DFT results

With r2SCAN+SOC, we obtain for cubic Ta3In (Pm-3n, no. 223) a formation energy of 0.07 eV/atom. Calculations on Ba2Rh2Si5Ge (Amm2) with BEEF-vdW yield a formation energy of -0.51 eV/atom. Calculations on monoclinic Ag2CdGeSe2Te2 (C2, no. 5) with DFT-LDA yield a formation energy of -0.16 eV/atom. With rev-vdW-DF2, we obtain for Ru3InSiGe (I4/mmm) (remark: doubtful: it includes the strain energy of another functional's geometry) a formation energy of -0.17 eV/atom. Calculations on tetragonal CaMgAu2Al (I-4m2, no. 119) with BEEF-vdW yield a formation energy of -0.57 eV/atom. Calculations on monoclinic Ca2N2H (C2/c, no. 15) with PET-OMat-S (machine-learned potential) yield a formation energy of -0.64 eV/atom. With SG4, we obtain for trigonal Cd2SeTe (P3m1, no. 156) a formation energy of -0.42 eV/atom. Calculations on orthorhombic Ga4PNSb2 (Pmm2, no. 25) with r2SCAN meta-GGA yield a formation energy of -0.09 eV/atom. With DFT (PBEsol), we obtain for monoclinic LaMg2Zn2 (C2/m, no. 12) a formation energy of -0.17 eV/atom. With SevenNet-l3i5 (machine-learned potential), we obtain for monoclinic WGeSi (C2/m, no. 12) a formation energy of -0.14 eV/atom. Calculations on Au2CdSnS4 (I-42m) with DFT-LDA yield a formation energy of -0.28 eV/atom. With DFT (PBEsol), we obtain for tetragonal BaMnCoP2 (I-4m2, no. 119) a formation energy of -0.93 eV/atom. Calculations on tetragonal YRe2Ga2C (P4/mmm, no. 123) with DFT (PBEsol) yield a formation energy of -0.30 eV/atom. Calculations on hexagonal Ti2MoB6 (P6/mmm, no. 191) with DFT (PBEsol) yield a formation energy of -0.90 eV/atom. Calculations on tetragonal MgCd2Sn (P4/mmm, no. 123) with rSCAN yield a formation energy of -0.02 eV/atom. Calculations on HfNi5 (Cmmm) with DFT (PBEsol) yield a formation energy of -0.30 eV/atom. Calculations on trigonal SrBeSbH (P3m1, no. 156) with r2SCAN+D4 yield a formation energy of -0.74 eV/atom. With WC, we obtain for hexagonal Nb3CoAl3Ge2 (P-62m, no. 189) a formation energy of -0.41 eV/atom. With LAK, we obtain for tetragonal HfSnO4 (P-421m, no. 113) (remark: doubtful: it includes the strain energy of another functional's geometry) a formation energy of -2.96 eV/atom. With PET-MAD-S 1.6 (machine-learned potential), we obtain for trigonal Al2CF2 (P-3m1, no. 164) a formation energy of -1.93 eV/atom. With MS0, we obtain for Ta6As5P (P-62m) a formation energy of -0.60 eV/atom. With DFT (PBEsol), we obtain for tetragonal LaYGeMoO8 (I-4, no. 82) a formation energy of -2.71 eV/atom. With DFT-LDA, we obtain for monoclinic In3AlAs2SbP (Cm, no. 8) a formation energy of -0.22 eV/atom. With N12, we obtain for monoclinic ScYO3 (P21/m, no. 11) (remark: doubtful: it includes the strain energy of another functional's geometry) a formation energy of -3.29 eV/atom.